First-principles data

Compound; Space group; Case; Theory; Remark; Result
BaCa; P4/nmm; (001) surface, 9.0 Å film; LDA; -; average DOS within approximately ±0.2 eV of the Fermi level 1.114 states/eV per atom
Co7B3; P63mc; Fe substituting for Co (site 1 of 3), 1 in 28; r²SCAN; -; "cell parameter a 6.965 angstrom; unit cell dimension c 4.287 angstrom; average distance from the impurity site to the 3 nearest atoms 2.046 angstrom; relative change in volume per atom 0.142 %"
Fe₂PtNi; I4/mmm; Zn-on-Fe substitution (ZnFe), 1 in every 16 substituted; GGA-PBEsol; -; "average DOS within approximately ±0.4 eV of the Fermi level 0.793 states/eV per atom; spin polarisation near the Fermi level -26.33 %; highest spin moment of any atom 2.764 Bohr magnetons"
RhCoZnSn; F-43m; (110) face, d_slab = 4.3 Å; HSE; -; "average DOS within approximately ±0.2 eV of the Fermi level 0.467 states/eV per atom; spin polarisation near the Fermi level 1.58 %; highest spin moment of any atom 1.986 Bohr magnetons"
Ni5Cu; P-6m2; (11-20) surface, 4.9 Å film; r²SCAN; -; workfunction 4.3 eV
Ta₂WGe₆; C222; (001) face, d_slab = 20.1 Å; GGA-PBEsol; -; surface formation energy 1.8 J/m2
ordered BaIn₃.₅Al₀.₅; P-4m2; neutral H at an interstitial site (Hᵢ), cell size N_atoms = 40; MS-PBEl; -; average DOS within approximately ±0.4 eV of the Fermi level 0.283 states/eV per atom
Y₅Ag; P4/mmm; -; HSE; doubtful: it includes the strain energy of another functional's geometry; formation enthalpy -0.1 eV/atom